{"compound": "Li2PbO3", "space_group": "C2/c", "system": "(010) surface, 9.3 Å film", "method": "HSEsol", "electron affinity [eV]": 3.70}
{"compound": "Mo2SSe3", "space_group": "Pmc21", "system": "nanosheet, 1 layer", "method": "rVV10", "remark": "doubtful", "electron affinity [eV]": 4.32}
{"compound": "Ga2TeSe", "space_group": "P63mc", "system": "nanosheet, 2 layers", "method": "r2SCAN meta-GGA", "remark": "doubtful", "electron affinity [eV]": 4.38}
{"compound": "SiN2(110) slab", "space_group": "Pa-3", "system": "9.4 Å film", "method": "r2SCAN meta-GGA", "electron affinity [eV]": 4.79}
{"compound": "Ba2HfO4(001) slab", "space_group": "I4/mmm", "system": "20.0 Å film", "method": "DFT (PBEsol)", "remark": "doubtful", "electron affinity [eV]": 1.06}
{"compound": "CdGaAsS(11-20) slab", "space_group": "R3m", "system": "12.1 Å film", "method": "DFT-LDA", "electron affinity [eV]": 4.43}
{"compound": "LaVO4(001) slab", "space_group": "I41/a", "system": "5.9 Å film", "method": "HSE06 hybrid DFT", "electron affinity [eV]": 2.85}
{"compound": "SrCaSi(110) slab", "space_group": "F-43m", "system": "5.2 Å film", "method": "HSE06 hybrid DFT", "electron affinity [eV]": 2.31}
{"compound": "Ge2Si", "space_group": "I41/amd", "system": "(101) surface, 7.7 Å film, hydrogen-capped", "method": "AM05", "electron affinity [eV]": 3.02}
{"compound": "NiS6F2", "space_group": "C2/m", "system": "nanosheet, 2 layers", "method": "HSE06 hybrid DFT", "remark": "not the ground state; doubtful: the k-points may have missed a band edge, or a crossing of bands", "electron affinity [eV]": 3.93}
{"compound": "ScAgTe2(001) slab", "space_group": "P-421m", "system": "13.7 Å film", "method": "r2SCAN+D3(BJ)", "electron affinity [eV]": 4.19}
{"compound": "KLi2SbSe4", "space_group": "I-42m", "system": "(100) surface, 3.5 Å film", "method": "DFT-LDA", "electron affinity [eV]": 3.88}